Simulation summary

formula, space group, theory, result
Al2AuPd4Y, I4/mmm, DFT (r2SCAN), mean Bader charge (Y) 1.78 e; mean Bader charge (Pd) -1.20 e; mean Bader charge (Au) -0.78 e; mean Bader charge (Al) 1.91 e
Co3Mn3V2O16, P1, r2SCAN+U, mean Bader charge (Co) 1.58 e; mean Bader charge (Mn) 1.99 e; mean Bader charge (V) 2.37 e; mean Bader charge (O) -0.97 e
Mg4RbTl5, P4/mmm, DFT (r2SCAN), mean Bader charge (Rb) 0.68 e; mean Bader charge (Mg) 1.38 e; mean Bader charge (Tl) -1.24 e
Cl5Np, I4/m, r2SCAN+rVV10, mean Bader charge (Np) 2.37 e; mean Bader charge (Cl) -0.47 e
Dy4Ga12Pd, Im-3m, DFT (r2SCAN), mean Bader charge (Dy) 1.43 e; mean Bader charge (Pd) -0.85 e; mean Bader charge (Ga) -0.41 e
Fr2LiCoF6, C2/m, r2SCAN+U, mean Bader charge (Fr) 0.94 e; mean Bader charge (Li) 0.92 e; mean Bader charge (Co) 1.97 e; mean Bader charge (F) -0.80 e
ordered Zr0.5Ti0.5Ta, F-43m, DFT (r2SCAN), mean Bader charge (Zr) 0.84 e; mean Bader charge (Ti) 0.85 e; mean Bader charge (Ta) -0.84 e
Ba4O12Pa3V, Im-3m, DFT (r2SCAN), mean Bader charge (Ba) 1.58 e; mean Bader charge (Pa) 2.76 e; mean Bader charge (V) 1.59 e; mean Bader charge (O) -1.35 e